Simulation summary

## GaInNAs (Pmn21)
r2SCAN meta-GGA results
atomic volume: 19 Å³/atom

## ScZrV$_{2}$P$_{2}$ (I4mm)
HSE06 hybrid DFT results
electronic DOS in a window of about ±0.2 eV centered on the Fermi energy: 0.290 states/eV per atom

## Y6BiO12 (R-3), -4.5% biaxial strain in the (11-20) plane
MACE-MPA-0 (machine-learned potential) results
strain energy per atom: 43.67 meV/atom
average in-plane stress (σ$_{xx}$ + σ$_{yy}$)/2 (tensile > 0): -11.20 GPa

## BaPtO3 (Cmcm, no. 63), with the lattice vectors of SrPtO3
DD-RSH-CAM results
calculated smallest valence-to-conduction band gap at the same k-point: 3.211 eV